Calculated properties

| Formula | Space group | System | Functional | Result |
|---|---|---|---|---|
| YScInN<sub>3</sub> | Cmcm | - | SevenNet-0+D3(BJ) (machine-learned potential) | ΔE<sub>f</sub> -1.28 eV/atom |
| HfZr7N8 | C2/m | -0.75% biaxial strain in the (001) plane | MACE-MPA-0 (machine-learned potential) | volume 12.1 Å3/atom |